Computed values

BeCdSnPbAs₄ [No. 82]
functional: GGA-PBEsol
mixing energy relative to BeCdSn₂As₄ and BeCdPb₂As₄ in the I-42m structure: -0.107 meV/atom